Computed values

Compound & System & Functional & Shortest As–Y bond length, q = -1 [Å] & As displacement from the ideal lattice site, charge state -1 [Å] \\
\hline
bixbyite O3Y2 & As_O & DD-RSH-CAM & 2.55 & 0.69 \\